Calculated properties

* gaseous Sc(OEt)3, name: triethoxoscandium: ωB97M-V//ωB97X-D3(BJ) O 2p character of the vertically ionized orbital 77 %, H 1s character of the vertically ionized orbital 11 %, C 2p character of the vertically ionized orbital 10 %, RMS radius of the orbital vacated by vertical ionization 2.5 angstrom